* PrCuSn [P63/mmc], electrons: r2SCAN + spin-orbit coupling (remark: The undoped crystal's own electrons and holes change the coefficient by 10 μV/K or more up to 10²¹ per cm³ at 300 K, up to 10²¹ at 600 K and up to 10²¹ at 900 K, and the second set's often at heavier doping and lower temperature too. Those values hang on the overlap, and on giving electrons and holes the same relaxation time. r2SCAN can close a real gap. In the DFT code and without spin-orbit coupling, HSE06 gives these bands no gap) maximum PF/τ at room temperature 0.96 ×10¹⁰ W/(m K² s), maximum PF/τ at 600 K 5.2 ×10¹⁰ W/(m K² s), maximum PF/τ at 900 K 11 ×10¹⁰ W/(m K² s)
* orthorhombic In1 Mg2 N4 P1 [Pmn21, #31]: r2SCAN rms vibrational amplitude of Mg in the a direction at 298 K 0.069 Å, r.m.s. amplitude of vibration of magnesium parallel to the b axis at 298 K 0.067 Å, rms displacement of Mg along c at 298 K 0.073 Å, rms vibrational amplitude of In in the a direction at 298 K 0.065 Å, r.m.s. amplitude of vibration of indium parallel to the b axis at 298 K 0.066 Å, rms displacement of In along c at 298 K 0.067 Å